First-principles data

Task: estimate the HSE06 on r²SCAN geometries result for the recoil ejection of NH from the surface of AlN(10-10), with one F on each top Al and one H on each top N (kick along the outward normal to the group NH as a whole, which has 3 N-Al bonds to the surface and whose N lies 1.60 Å below the highest atom, 0.93 nm² cell at 0 K) (remark: not checked against measurements).
Answer: ΔE for removal of neutral NH to infinity (all atoms frozen) 7.89 eV

Task: estimate the HSE06 on r²SCAN geometries result for an O atom (bonded to 5 In; to 4 In without the defect; 3.05 Å from the defect) at an O vacancy (charge +2; the missing O was bonded to 3 In and 1 Zn; nearest metals Zn at 2.5 Å, In at 2.6 Å, In at 2.7 Å, In at 2.7 Å and In at 3.0 Å) in amorphous ternary oxide containing indium and zinc in a mole ratio of 5 to 1 (remark: such values missed their lab check; a learned potential made the glass).
Answer: ¹⁷O C_Q 2.46 MHz

Q: What does LAK on r²SCAN geometries give for an O atom (bonded to 1 In and 2 Ga; 3.71 Å from the defect) at interstitial H (charge +1; as a hydroxyl; nearest metals Ga at 2.4 Å, Ga at 2.5 Å, Ga at 2.8 Å, Ga at 2.8 Å and In at 3.2 Å) in amorphous In-Ga-Zn-O (In:Ga:Zn = 2:3:1) (remark: such values missed their lab check; a learned potential made the glass)?
A: The ¹⁷O C_Q is 5.00 MHz.

Q: What does r²SCAN+rVV10 give for w-Al$_{0.75}$Sc$_{0.25}$N:B with B at 12.5% of cation sites (stress-free, one quasi-random Al30Sc12B6N48 cell, lowest unconstrained path found for polarization reversal in 48 formula units) (remark: not checked against measurements)?
A: The switching barrier E$_{b}$ is 44.5 meV per formula unit.

Q: What does CCSD(T)//ωB97X-D3(BJ) give for gaseous ZnMe2 (name: dimethylzinc)?
A: The vertical IP is 9.48 eV.

Task: estimate the rev-vdW-DF2 result for a 4-layer stack of BN in Ab Ba Ac Ca stacking (sites lettered from the bottom, anions in capitals) (remark: not checked against measurements).
Answer: lattice parameter fixed to that of the isolated monolayer 2.509 Å, interlayer binding energy E$_{b}$ per interface 21.04 meV Å⁻², potential step (top vacuum minus bottom vacuum) 142.6 mV and 2D electric polarization along the upward surface normal 1.263 pC/m

Q: What does transition-state theory on r²SCAN+rVV10 give for the reaction Ru(PhEt)(Et-chd) → Ru(PhEt)* + Et-chd* (Ru(PhEt)(Et-chd) = (1-ethyl-1,4-cyclohexadiene)(ethylbenzene)ruthenium) at a full inhibitor layer of 3-hexyne (bound by hexyne → C6H9* + ½ H2; 3.2 per nm²), less one molecule per cell, on Ru(0001) (clean surface) (1.57 nm² cell, gas at 10 Pa) (remark: not checked against measurements; from a constrained structure, not a true saddle; with estimated vibrations)?
A: The Arrhenius parameter E$_{a}$ for the rate constant from the adsorbed state at 250 °C is 4.47 eV, the log₁₀ of the Arrhenius prefactor for the surface reaction starting from the adsorbed state, in s⁻¹, at 250 °C is 15.0, the log10 of the rate constant from the adsorbed state in s⁻¹ at 250 °C is -28.0 and the log10 of the reactive uptake coefficient at 250 °C is -41.5.

Q: What does LAK on r²SCAN geometries give for an O atom (bonded to 2 In and 1 Ga; 3.39 Å from the defect) at an O vacancy holding one H (charge -1; as H on metal; the missing O was bonded to 1 In, 1 Ga and 1 Zn; nearest metals Ga at 1.9 Å, Zn at 1.9 Å, In at 2.2 Å, In at 3.5 Å and Ga at 3.5 Å) in amorphous In-Ga-Zn-O (In:Ga:Zn = 2:1:2) (remark: such values missed their lab check; a learned potential made the glass; it may ionize in a larger cell; metals trap two of the electrons, and in HSE06 such forms are almost never as stable as charge +1)?
A: The ¹⁷O C_Q is 5.13 MHz.

In the lab, Ni2Si (Pnma) shows a work function of 4.9 eV.
Q: What does r²SCAN+rVV10//rev-vdW-DF2 give for the (100) surface of Ni2Si (Pnma) (outer planes as cut: Ni/Ni/Ni/Si at depths of 0.0/0.4/1.1/1.3 Å, axes: 5.0 × 3.7 × 7.0 Å) (remark: not checked against measurements)?
A: The electron work function is 4.61 eV.

Task: estimate the HSE result for K at an interstitial site in wurtzite GaN (P6$_{3}$mc, #186).
Answer: nearest-neighbour K–N distance, charge state +1 2.23 Å

Q: What does ωB97M-V//ωB97X-D3(BJ) give for gaseous Si(nPr)(OMe)3 (name: trimethoxy(propyl)silane) (remark: not checked against measurements)?
A: The vertical IP is 9.94 eV and the adiabatic ionization potential is 8.93 eV.

Task: estimate the rev-vdW-DF2//r²SCAN+rVV10 result for the reaction N-H* + Ru(tmm)(CO)3 → N-Ru(CO)3(tmm·H)* (Ru(tmm)(CO)3 = tricarbonyl(trimethylenemethane)ruthenium) at a full inhibitor layer of benzotriazole (bound by benzotriazole + NH2* → C6H4N3* + NH3; 3.4 per nm²), less one molecule per cell, on amorphous Si$_{3}$N$_{4}$ with 4.3×10¹⁴ cm⁻² NH$_{2}$ and 4.3×10¹⁴ cm⁻² NH (1.16 nm² cell) (remark: not checked against measurements; from a constrained structure, not a true saddle; its edge-sharing tetrahedra may be unusually reactive; one patch of a glass that a learned potential made; the slab has a lower form; the true top may be higher).
Answer: transition-state level, with the zero of energy at the separated reactants 0.83 eV, barrier height measured from the adsorbed state 1.44 eV and increase in TS energy caused by the inhibitor, relative to the uninhibited surface, each at its best site 0.44 eV

Q: What does ωB97M-V/SMD//B3LYP-D4 give for H$_{3}$PO$_{4}$-assisted hydrolysis of the Si–O bond in Si(CH$_{3}$)$_{3}$-OSiH$_{3}$ (a low-k organosilicate cluster model) in aqueous solution (3 further explicit waters, etchant at 1 mol/L, direct path with no adduct) (remark: this method missed its lab check; the change with temperature is unreliable)?
A: The overall free-energy barrier ΔG‡ (80 °C, largest climb from the reactants or any earlier minimum) is 110.4 kJ/mol, the log10(k$_{Eyring}$/s⁻¹) per bond at 80 °C with 1 mol/L etchant is -3.5, the overall free-energy barrier ΔG‡ (160 °C, largest climb from the reactants or any earlier minimum) is 126.2 kJ/mol and the log10(k$_{Eyring}$/s⁻¹) per bond at 160 °C with 1 mol/L etchant is -2.3.

Q: What does GGA-PBEsol give for the band of the antisymmetric deformation of CH3 bonded to O (mixed with the antisymmetric deformation of CH3 bonded to C; 2 modes per cell) at the reacting site after the step O-H* + Hf(MeCp)2Me(OMe) → O-Hf(MeCp)2(OMe)* + CH4 on α-cristobalite SiO2(101) with 4.9 single silanols per nm² (1.6 nm² cell) (remark: not checked against measurements; the product may have lower forms)?
A: The IR band intensity per simulation cell (electric field along the surface normal) is 0.4 km/mol.

Q: What does HSE give for Cl at an interstitial site in c-Si (in its lowest form at each charge)?
A: The lowest of the three principal elastic dipole components, charge +1, Fermi level pinned to the VBM (positive = lattice dilation) is 5.0 eV, the median eigenvalue of P$_{ij}$ for q = +1 and E$_{F}$ = E$_{v}$ (positive = lattice expansion) is 6.3 eV and the largest principal elastic dipole component, q = +1, Fermi level referenced to and set at the VBM (positive sign for lattice dilation) is 26.4 eV.

Q: What does PBEsol on HSE06 geometries give for a Si dangling bond (backed by three Si, a centre of the Pb family) (charge 0; spin moment 1 μB; 1.0 Å into the Si from the interface; nearest its centre are Si at 0.0 Å, Si at 2.3 Å and Si at 2.3 Å) in a stack of nitrided SiO2 on Si(110) (remark: atoms' shifts narrowly missed their lab check; one small model of the interface)?
A: The initial-state O 1s BE with the defect minus that without it, for one atom 3.7 Å from the defect center is 0.01 eV, the defect-induced Si 2p XPS binding energy shift in the initial-state approximation, averaged over 5 atoms located 3.8 Å from the center of the defect is 0.00 eV, the initial-state Si 2p BE with the defect minus that without it, for one atom 3.9 Å from the defect center is -0.01 eV, the initial-state O 1s BE with the defect minus that without it, for one atom 4.1 Å from the defect center is -0.01 eV, the initial-state O 1s BE with the defect minus that without it, for one atom 4.2 Å from the defect center is -0.01 eV and the initial-state Si 2p BE with the defect minus that without it, for one atom 4.3 Å from the defect center is -0.01 eV.